DFT results

With DFT-PBEsol, we obtain for the (100) surface of MgSiO3 in C2/m (20.7 Å film) an IP of 6.54 eV.
With DFT-HSE06, we obtain for the (11-20) surface plane of Mg5 S3 Se2 in R3m, no. 160 (6.2 Å thick) an IP of 6.70 eV.